DFT-r2SCAN run on Rb3WO3F3 (R3) finished: calculated least direct gap = 5.02 eV, calculated band gap with spin-orbit coupling = 4.93 eV
r²SCAN+rVV10 shifted to the HSE06 gap run on Hg2SnSe4 (I-42m) finished: calculated onset above band gap = 0.03 eV, onset of direct absorption at 10 per μm = 2.32 eV, direct absorption at 589 nm = 8.0 per μm, efficiency of an ideal solar cell 0.5 μm thick by direct absorption = 31.0 %
DFT-r2SCAN run on La2TiCo16 (R3m) finished: formation energy = 0.0 eV/atom
DFT-r2SCAN run on YNiZnGa2 (I-4m2) finished: volume = 17 Å³/atom
DFT-r2SCAN run on Pm3MgAlS7 (P63) (remark: 4f levels left out) finished: energy above hull = 0.0 meV/atom, density = 4.47 g/cm³
DFT-r2SCAN run on Pb4CdF10 (R-3m) finished: nearest neighbours (Cd–F) = 2.23 Å, nearest neighbours (Pb–F) = 2.48 Å
r²SCAN+rVV10 shifted to the HSE06 gap run on C16H8S4Se4 (P-1) finished: refractive index at long wavelengths = 2.01, electronic permittivity = 4.03, refractive index at 589 nm = 2.09, birefringence at long wavelengths = 0.236, birefringence at 589 nm = 0.270, Abbe number = 16
DFT-r2SCAN run on YbAl2Ge2 (P-3m1) finished: absorption of a small sphere in water (400 to 700 nm) = 6.5 μm²/μm³, absorption of a small sphere in water (700 to 1350 nm) = 4.9 μm²/μm³
r²SCAN+SOC run on Y6MgSn2S14 (P3) finished: valence spin splitting = 37 meV, conduction spin splitting = 1 meV
DFT-r2SCAN run on Lu2Os2Si2C (C2/m) finished: plasma frequency = 2.73 eV, rms Fermi velocity = 4.19 ×10⁵ m/s, resistivity times mean free path = 31.0 ×10⁻¹⁶ Ω m², lowest plasma frequency = 2.46 eV, highest plasma frequency = 2.93 eV, resistivity times mean free path along best axis = 29.4 ×10⁻¹⁶ Ω m²
DFT-r2SCAN run on Ba3CaLa2Cu6O13 (Cm) finished: electron mass (along a) = 0.86 m_e, electron mass (along b) = 0.97 m_e, electron mass (along c) = 4.6 m_e
r²SCAN+rVV10 run on Ag2SiF7 (C2/c) finished: bulk over shear modulus = 2.80, longitudinal sound speed = 4.01 km/s, transverse sound speed = 1.97 km/s, mean sound speed = 2.22 km/s, Debye temperature = 288 K, minimum lattice thermal conductivity = 0.85 W/(m K)
DFT-r2SCAN run on ordered Hf0.7Zr0.3 (Immm) finished: absorption of a small sphere in water (400 to 700 nm) = 14 μm²/μm³, absorption of a small sphere in water (700 to 1350 nm) = 5.2 μm²/μm³
r²SCAN+U run on CoU2O6 (P321) finished: shear modulus = 57.5 GPa, Young's modulus = 153 GPa, Poisson ratio = 0.33, density = 8.65 g/cm³, hydrostatic bulk modulus = 151 GPa, universal anisotropy index = 0.63
DFT-r2SCAN run on La2Zn3Al6 (P-62m) finished: states at the Fermi level per eV per atom of its element (La 5d) = 0.68, states at the Fermi level per eV per atom of its element (La 4f) = 0.053, states at the Fermi level per eV per atom of its element (Zn 3d) = 0.011, states at the Fermi level per eV per atom of its element (Al 3p) = 0.16
DFT-r2SCAN run on TiRuPtZn (F-43m) finished: permittivity at 633 nm (ε1) = 8.2, permittivity at 633 nm (ε2) = 22
DFT-r2SCAN run on Ti2CoGa3 (P63/mmc) finished: resistivity times mean free path along worst axis = 24.8 ×10⁻¹⁶ Ω m², spin polarisation of current = 29 %
DFT-r2SCAN run on Rh2IrSn4 (C2/m) finished: calculated band gap with spin-orbit coupling = 0.00 eV
DFT-r2SCAN run on Y5MgRh4 (P4/mmm) finished: volume = 22 Å³/atom
DFT-r2SCAN run on Pt4GaAl (Cmcm) finished: formation energy = -0.7 eV/atom
DFT-r2SCAN run on Hf(SeO3)2 (P21/c) finished: bulk over shear modulus = 1.79, longitudinal sound speed = 3.78 km/s, transverse sound speed = 2.14 km/s, mean sound speed = 2.38 km/s, Debye temperature = 283 K, minimum lattice thermal conductivity = 0.71 W/(m K)
r²SCAN+rVV10 run on CsNa2TeCl (Cmcm) finished: calculated band gap = 2.9 eV
r²SCAN+rVV10 run on (C12H14N2)Br2 (P-1) finished: nearest neighbours (C–H) = 1.08 Å, nearest neighbours (C–N) = 1.34 Å, nearest neighbours (H–Br) = 2.58 Å
r²SCAN+rVV10 run on MgAu4Bi5 (C2/m) finished: unscreened plasma energy of free electrons = 3.75 eV, least unscreened plasma energy over polarisations = 3.00 eV, lowest plasmon = 11.27 eV, plasmonic quality −ε1/ε2 at 633 nm = 0.33, sunlight absorbed by an opaque piece = 35 %, daylight through a 10 nm film = 18 %
DFT-r2SCAN run on YMoC2 (Pnma) finished: interband ε2 (3 eV) = 13, interband ε2 (5 eV) = 9.7
DFT-r2SCAN run on YPt2Ga3 (C2/m) finished: nearest neighbours (Pt–Ga) = 2.45 Å, nearest neighbours (Ga–Ga) = 2.51 Å, nearest neighbours (Y–Pt) = 3.04 Å, nearest neighbours (Y–Ga) = 3.09 Å
DFT-r2SCAN run on CaY4Au5 (P4/mmm) finished: wavelength (dip in reflectance) = 460 nm, reflectance (dip in reflectance) = 28 %
DFT-r2SCAN run on HfMn2Pt5 (I4/mmm) finished: calculated band gap with spin-orbit coupling = 0.00 eV
r²SCAN+rVV10 run on ordered BaRhSn0.5Si0.5 (P4mm) finished: states at Fermi level with spin-orbit coupling = 0.39 per eV per atom
DFT-r2SCAN run on LaZnTl (P63/mmc) finished: shear modulus = 41.1 GPa, Young's modulus = 100 GPa, Poisson ratio = 0.22, density = 8.63 g/cm³, hydrostatic bulk modulus = 56.9 GPa, universal anisotropy index = 0.58
DFT-r2SCAN run on MgRh4Sn3 (I4/mmm) finished: mean Bader charge (Mg) = 1.62 e, mean Bader charge (Rh) = -0.86 e, mean Bader charge (Sn) = 0.61 e
DFT-r2SCAN run on MgZn14Ga (Amm2) finished: formation energy = 0.0 eV/atom